Computed values

Q: What does DFT (LDA) give for Sc$_{8}$Sn$_{2}$Se$_{3}$S$_{3}$ (C2/m)?
A: The DOS within ~0.4 eV of E$_{F}$ is 0.483 states/eV per atom.

Q: What does r2SCAN+D3(BJ)-ATM+SOC give for Au substituting for Ag (14-fold site) in La$_{4}$PdAg$_{3}$ (P4/mmm) (1 in every 12 substituted)?
A: The DOS within ~0.4 eV of E$_{F}$ is 0.896 states/eV per atom.

Task: estimate the OFR2 result for a neutral Co vacancy in CoAl3 (P63/mmc) (32-atom cell).
Answer: DOS within ~0.4 eV of E$_{F}$ 0.265 states/eV per atom

Task: estimate the HSE03 result for Ti$_{2}$CrIr (P4/mmm).
Answer: DOS within ~0.4 eV of E$_{F}$ 0.732 states/eV per atom